Simulation summary

## SrPd₂Si₂ (space group I4/mmm, No. 139)
PET-OMAD-S (machine-learned potential) results
energy of formation: -0.80 eV/atom

## Pb₂TeBrCl (space group C2/m, No. 12)
MS-B86bl results
mean electron mass: 0.25 m_e

## BeS (space group P42/mnm)
HSE results
calculated band gap: 4.31 eV
lab value: BeS (F-43m): band gap 5.5 eV

## TaPt₂ (space group I4/mmm, No. 139)
LDA results
density of states within about 0.4 eV of the Fermi level: 0.410 states/eV per atom

## BaCuSi2 (space group R-3m)
LDA results
density of states within about 0.2 eV of the Fermi level: 0.349 states/eV per atom

## ordered Si₀.₅Ge₀.₁₂₅Sn₀.₃₇₅ (space group Pmm2, No. 25), -0.8% equibiaxial strain in (010)
r²SCAN results
volume: 25.2 Å³/atom

## RbBa₂O₆At (space group R3̄, No. 148)
PET-MAD-S 1.6 (machine-learned potential) results
volume: 18.3 Å³/atom

## BaZnOTe (space group P6₃mc, No. 186)
GGA-PBEsol results
volume: 25.0 Å³/atom